With RPBE//rev-vdW-DF2, we obtain for HCOOH(ad) → COOH(ad) + H(ad) on EtCp/Ru(0001) (EtCp precoverage 1.9 × 10¹⁴ cm⁻²) (1.59 nm² surface supercell) (remark: not checked against measurements) an energy of reaction with all species adsorbed separately of -0.50 eV.

With harmonic transition-state theory on r²SCAN+rVV10//rev-vdW-DF2, we obtain for the reaction cyclo[C(CHCH)CHCHCHCH]* → cyclo[C(CHCH)CCHCHCH]* + H* on Ir(211) (remark: the same calculation in rev-vdW-DF2 missed its lab check on barriers) a log10(k_f/s⁻¹) at 200 °C of 7.0, a log10(k_f/s⁻¹) at 300 °C of 8.1, a log10(k_f/s⁻¹) at 400 °C of 8.9 and a common logarithm of the rate constant of the back reaction in s⁻¹ per site, at 300 °C and unit coverages of 2.8.

With r²SCAN + transition-state theory, we obtain for hydrogen interstitial in low-density a-InGaZnO₄ with a density of 4.75 g cm⁻³ (simulation cell of 168 atoms, sample ID 4) (remark: a learned potential made the glass; the activation energy is too high, to judge by measurements) a log10(D [cm²/s]) (q = +1, T = 100 °C) of -19.0, a log10(D [cm²/s]) (q = +1, T = 200 °C) of -15.3, a log10(D [cm²/s]) (q = +1, T = 300 °C) of -12.9 and a log10(D [cm²/s]) (q = +1, T = 400 °C) of -11.2.

With ωB97M-V//ωB97X-D3(BJ), we obtain for the gas-phase reaction between WOF₄ and atomic H yielding WOF₃ and HF by abstraction (remark: this method missed its lab check on transition metals' reaction enthalpies; strong spin-orbit coupling is left out) a ΔH_rxn at 298 K of -32.1 kJ/mol, a Gibbs free energy of reaction at 100 °C and 1 bar of -57.5 kJ/mol, a Gibbs free energy of reaction at 200 °C and 1 bar of -63.7 kJ/mol, a Gibbs free energy of reaction at 300 °C and 1 bar of -69.6 kJ/mol and a Gibbs free energy of reaction at 400 °C and 1 bar of -75.2 kJ/mol.